crystal & symmetry & functional & ΔH$_f$ [eV atom⁻¹] \\
\hline
Ag$_2$PdSnO$_4$ & I-4m2 & DFT-PBEsol & -0.51 \\
FeB-type YNi & Pnma & DFT-PBE & -0.45 \\